CuPdEuP2 (space group I-4m2) by DFT (r2SCAN) → occupation n_5d per Eu atom 1.9, occupation n_4f per Eu atom 6.8, occupied Eu 4f band center relative to the Fermi level -0.37 eV, occupation n_4d per Pd atom 9.2, occupied Pd 4d band center relative to the Fermi level -3.86 eV, occupation n_3d per Cu atom 9.7
TaLaCa2O6 (space group R-3) by DFT (r2SCAN) → band gap pressure coefficient 4.7 meV/GPa, calculated bandgap volume deformation potential α_V -0.62 eV, calculated hydrostatic deformation potential of the lowest direct gap (dE/d ln V) -0.68 eV, hydrostatic bulk modulus 132 GPa
CoNb2(P2O7)3 (space group P21/c) by r2SCAN+U → average QTAIM charge of Co 1.56 e, average QTAIM charge of Nb 3.04 e, average QTAIM charge of P 3.91 e, average QTAIM charge of O -1.48 e
InUCl4 (space group C2/c) by r2SCAN+U → effective mass of holes at 6° to the c-axis 8.3 m_0, b-axis hole mass m_h,b 9.6 m_0
NiY2Se (space group Cmcm) by DFT (r2SCAN) → Y 4d partial density of states at the Fermi level per eV per Y atom 0.96, Ni 3d partial density of states at the Fermi level per eV per Ni atom 0.51, Se 4p partial density of states at the Fermi level per eV per Se atom 0.084
IrSbSe (space group Pca21) by DFT (r2SCAN) → C11 293 GPa, C12 66.4 GPa, C13 67.0 GPa, C22 297 GPa, C23 66.4 GPa, C33 293 GPa
Li10Mg4O9 (space group P42/nmc) by hybrid DFT (HSE06) → calculated electronic band gap 5.60 eV
InK2CsO3 (space group C2/m) by DFT (r2SCAN) → ΔE_hull 25 meV per atom, cohesion energy 3.44 eV atom⁻¹, ρ 4.07 g/cm³
ZnSr2O2IBr (space group I4mm) by r2SCAN+rVV10 → ΔH_f -2.31 eV atom⁻¹
AuSb (space group P6_3/mmc) by DFT (r2SCAN) → bare conduction-electron plasma energy E_p 7.99 eV, minimum unscreened plasma energy over polarizations 7.77 eV, lowest-energy plasmon 12.50 eV, negative of the ratio of the real to the imaginary part of the permittivity at 633 nm 0.72, solar absorptance α_s (opaque) 25 %, visible light transmission (VLT) through a 10 nm film 25 %
Ce2BrCl5 (space group Pm) by r2SCAN+U shifted to the HSE06 gap → photon energy at which the direct absorption coefficient reaches 1 μm⁻¹ 4.68 eV, calculated offset of the absorption onset above the band gap 0.05 eV, photon energy at which the direct absorption coefficient reaches 10 μm⁻¹ 6.66 eV, α at 589 nm (direct transitions only) 0.00 per μm, ideal solar cell efficiency for a 0.5 μm thick absorber with direct absorption only 0.0 %
ZnCuNaF6 (space group P-31c) by DFT (r2SCAN) → site-projected magnetic moment of Cu 1.21 Bohr magnetons, site-projected magnetic moment of F 0.13 Bohr magnetons